Computed values

MoNi₂Pt₆ [#12]; DFT-r2SCAN; permittivity at 633 nm (ε1) -21; permittivity at 633 nm (ε2) 36
RbTl₃Ce₂Se₆ [#12]; r²SCAN+rVV10; mean Bader basin volume (Rb) 27.1 Å³; mean Bader basin volume (Tl) 32.4 Å³; mean Bader basin volume (Ce) 20.1 Å³; mean Bader basin volume (Se) 35.2 Å³